{"compound": "TlInCl4Br2", "space_group": "P1", "method": "DFT-LDA", "remark": "doubtful: it includes the strain energy of another functional's geometry", "energy of mixing from TlCl2Br and InCl2Br in the Cm structure [meV/atom]": 0.284}